Calculated properties

MACE-MPA-0 (machine-learned potential) predicts that tetragonal CrFe2Ru (space group I4/mmm, tetragonal) has a C44 of 134.3 GPa, a Poisson's ratio from the Hill-averaged bulk and shear moduli of 0.260, a polycrystalline longitudinal sound velocity of 5.280 km/s, a polycrystalline shear wave velocity of 3.007 km/s and a θ_D^el of 436.0 K.

PBEsol predicts that YIr2GeP (space group I4mm) has a theoretical VBM–CBM gap of 0.00 eV.

HLE16 predicts that β-lithium nitride (space group P63/mmc, hexagonal) ([11-20], [1-100] shear strain component = +3%) has a theoretical minimum direct band gap of 3.064 eV.

PBEsol predicts that orthorhombic Zr4Ti2NbBi (space group Amm2, orthorhombic) has a theoretical VBM–CBM gap of 0.00 eV.

vdW-DF-cx predicts that tetragonal CoPt4 (space group I4/mmm, tetragonal) (+1.6% (001) biaxial strain) has a magnetic moment per atom of 0.52 μB/atom.

r2SCAN gives monoclinic Sc4Ta3NbO16 (space group C2, monoclinic) an average volume per atom of 11.7 A^3/atom.

HSE06 gives orthorhombic AgPS (space group Pnma, orthorhombic) an average volume per atom of 20.9 A^3/atom.

PBE0 gives BeCdSnO4 (space group P-42c) a theoretical VBM–CBM gap of 3.39 eV.